Computed values

When SrCaMgH$_{6}$ in P3m1 is calculated with HSE06, the theoretical band gap is 3.35 eV.
We ran PBE0 on Zr$_{2}$NiS$_{4}$ in Cm and found that its theoretical band gap is 1.41 eV.
We ran rMS-RPBEl on Hf$_{2}$Nb$_{2}$Ge$_{3}$ in R$\bar{3}$m and found that its theoretical band gap is 0.00 eV.
When Zr$_{4}$N$_{2}$O$_{5}$ in I4cm is calculated with r²SCAN+rVV10, the theoretical band gap is 2.75 eV.
When Sr$_{2}$CoGe in R3m (+2% uniaxial strain along [0001]) is calculated with PBEsol+SOC, the theoretical band gap is 0.00 eV.
We ran HSE06 on Ta$_{3}$TiW$_{2}$C$_{3}$ in P3m1 and found that its theoretical band gap is 0.00 eV.
We ran M11-L on AlSbSe in P2$_{1}$/m (on the lattice of AlAsSe) and found that its theoretical band gap is 1.16 eV.
We ran HSE06 on K$_{4}$Pt$_{2}$Te$_{3}$Se in Cm and found that its theoretical band gap is 1.67 eV.